Calculated properties

RPBE gives a Pt_Nb center in Nb (remark: the same calculation in PBEsol missed its lab check) a trace of the relaxation volume tensor of -4.4 Å³, a biaxial strain coefficient of the formation energy, (110) plane, tensile strain positive of 23 meV/% and a dE_f/dε (uniaxial stress ∥ [100], tensile ε > 0) of 13 meV/%.
DFT-r2SCAN gives (Ca, Zr)-codoped w-AlN with Ca on 8.33% and Zr on 8.33% of cation sites ((0001) thin film under -3% biaxial strain, one quasirandom Al₄₀Ca₄Zr₄N₄₈ supercell) (remark: the same calculation in HSE06 missed its lab check) a calculated energy band gap (counting any defect levels) of 2.63 eV.
optB88-vdW//r2SCAN+rVV10 predicts that the reaction HfCl4 → HfCl3* + Cl* on dried non-crystalline SiO₂ featuring exposed, strained Si sites and free OH groups at an areal density of 1.4 nm⁻² (1.45 nm² of surface per supercell) (remark: not checked against measurements; one patch of a glass that a learned potential made; other bonds change too; the slab has a lower form) has an E(adsorbed products) − E(separated reactants) of -2.28 eV.
r2SCAN+rVV10 gives the reaction HfCl4 → HfCl3* + Cl* (dissociative adsorption) on bare anatase TiO2(101) (1.16 nm² cell) a Hf-O bond length of the newly formed bond in the product of 1.94 Å and a Cl-Ti bond length of the newly formed bond in the product of 2.23 Å.
HSE06 on r2SCAN geometries gives a Zn atom (bonded to 4 O; to 5 O without the defect; 3.82 Å from the defect) at an O vacancy (charge +2; the missing O was bonded to 1 In, 1 Ga and 1 Zn; nearest metals Zn at 2.1 Å, In at 2.5 Å, Ga at 3.0 Å, Ga at 3.1 Å and Ga at 3.5 Å) in non-crystalline InGaZnO₄ formed by cooling at 270 kelvin per picosecond (remark: such values missed their lab check; a learned potential made the glass) a ⁶⁷Zn quadrupole coupling constant (C_Q) of -21.3 MHz.
PBE0-D3(BJ) gives the gas-phase reaction Ta(NMe2)5 + H2S → Ta(NMe2)4(SH) + HNMe2 (remark: not checked against measurements; the barrier from the reactants' complex may be much higher) an enthalpy of activation at 298 K (one step, relative to separated reactants) of 4.5 kJ/mol and an activation entropy at 298 K and 1 bar for a single step, relative to separated reactants of -171 J/(mol K).
transition-state theory on CCSD(T)//PBE0-D3(BJ) predicts that the gas-phase reaction GaH2Et → GaH + C2H6 (remark: not checked against measurements) has a decadic logarithm of k∞ in s⁻¹ at a temperature of 200 °C of -11.9, a decadic logarithm of k∞ in s⁻¹ at a temperature of 300 °C of -7.6 and a decadic logarithm of k∞ in s⁻¹ at a temperature of 400 °C of -4.5.
rev-vdW-DF2//r2SCAN+rVV10 gives the etch step (*Si)2(*SiH)SiF + HF(g) + H2O(g) → (*Si)(*SiH)SiF2 + *SiH + H2O(g) (HF breaking the Si-Si back bond, with H2O as the proton's relay) on Si(100) 2×1 with both atoms of every dimer bearing one H (periodic surface cell, 1.18 nm² in area) (remark: r2SCAN+rVV10 missed its lab check on barriers; a higher saddle may lie on the way; the saddle covers only a later part of the step; the saddle covers only part of the step) an activation energy of the reverse reaction, measured from the adsorbed products of 1.47 eV.
rev-vdW-DF2 gives CH3CCH adsorbed on Si-terminated NiSi2(111) (remark: this method missed its lab check) a surface binding energy of the adsorbate, Eb (negative if bound) of -1.80 eV and an energy of formation from CH₄(g) and H₂(g) of 3.04 eV.
rev-vdW-DF2 gives a 6-atom Mo nucleus on F-covered α-Al₂O₃(0001) with an areal density of 15.3 bridging F atoms per nm² (most stable cluster geometry obtained, surface reaction not included) (remark: the same calculation in r2SCAN+rVV10 missed its lab check; rests on an intact structure that is metastable against reacting with the surface) a dissociation energy for loss of one atom as an isolated adatom of 4.99 eV.
DD-RSH-CAM predicts that interstitial Mo in cubic Y2O3 in Ia-3 has a shortest Mo–O separation, defect charge +6 of 1.87 Å, a shortest Mo–O separation, defect charge +5 of 1.86 Å, a shortest Mo–O separation, defect charge +4 of 1.99 Å, a shortest Mo–O separation, defect charge +3 of 2.11 Å, a shortest Mo–O separation, defect charge +2 of 2.16 Å and a shortest Mo–O separation, defect charge +1 of 2.25 Å.
a mean-field microkinetic model on rev-vdW-DF2 (worse than guessing on published processes) gives thermal atomic layer deposition of Ru on Ru(101̄5) using RuCp2 and H₂O (doses: 10 Pa for 2 s then 100 Pa for 10 s, with 5 s purges) (remark: this model missed its lab check; every site acts as a step edge in the model; the precursor already loosens a ligand as it lands; the model has no sink for the precursor's carbon, so any that stays limits growth; rests on which adsorbates are assumed to crowd each other; the precursor may go on decomposing, so the real window may end far lower; the film may be impure) an onset temperature of the ALD window in a scan from 50 to 400 °C of 225 °C.
rev-vdW-DF2//r2SCAN+rVV10 predicts that the reaction N-H* + Ru(EtCp)2 → N-Ru(EtCp)* + EtCpH (Ru(EtCp)2 = bis(ethylcyclopentadienyl)ruthenium) at a full inhibitor layer of HCOOH (bound by HCOOH + NH2* → CHO2* + NH3; 4.3 per nm²), less one molecule per cell, on non-crystalline Si₃N₄ with 4.3 surface NH₂ and 4.3 surface NH per square nanometer (1.16 nm² of surface per supercell) (remark: not checked against measurements; its edge-sharing tetrahedra may be unusually reactive; one patch of a glass that a learned potential made; the separated products may be too high; the slab has a lower form) has a ΔEr for non-interacting reactants going to non-interacting products of 2.28 eV.
detailed balance with unit sticking on RPBE//rev-vdW-DF2 predicts that CH₂CO on the (321) surface of molybdenum (remark: the same calculation in rev-vdW-DF2 missed its lab check on binding energies) has a log10 k_des(200 °C) in s⁻¹ of -2.3, a log10 k_des(300 °C) in s⁻¹ of 1.2 and a log10 k_des(400 °C) in s⁻¹ of 3.7.
ωB97M-V//ωB97X-D3(BJ) gives the dissociation of gaseous Ga(GeH₃)Cl₂ into GaCl₂ and GeH₃ (remark: not checked against measurements) an energy required to break the bond at T = 0 K of 2.79 eV.
ωB97M-V//ωB97X-D3(BJ) predicts that the gas-phase dissociative ionization e⁻ + n-C5H12 → nBu + CH3⁺ + 2 e⁻ (parent molecule: pentane) has a thermochemical onset at 0 K of 13.52 eV.